First-principles data

- OH-terminated amorphous SiO2 (4.1 OH nm⁻²), reaction (O)2SiHCl* + H2O → (O)2SiH(OH)* + HCl (co-reactant's ligand exchange; following O-H* + SiHCl3 → O-SiHCl2* + HCl and then O-H* + O-SiHCl2* → (O)2SiHCl* + HCl; the grafted Si is bonded to two O of the surface), 1.45 nm² cell: rev-vdW-DF2//r2SCAN+rVV10 (remark: r2SCAN+rVV10 missed its lab check on barriers; one patch of a glass that a learned potential made; the saddle may be that of another motion) ΔE‡ relative to the adsorbed reactants 0.80 eV, transition-state energy relative to the separated reactants 0.25 eV, reverse barrier from the adsorbed products 0.70 eV
- Si(100)-(2×1):Br with one Br per dimer atom, etch step (*Si)2SiBr2 + HCl(g) → (*Si)SiBr2Cl + *SiH (HCl breaking the Si-Si back bond; once the site has reacted with 1 Br2), 1.18 nm² cell: rev-vdW-DF2//r2SCAN+rVV10 (remark: r2SCAN+rVV10 missed its lab check on barriers; a barrierless path may exist; a lower path may exist; includes the strain of a crowded layer; one ligand starts as a bridge to another atom) reaction barrier measured from the adsorbed initial state 1.90 eV, transition-state energy relative to the separated reactants 1.69 eV, reverse activation barrier 1.48 eV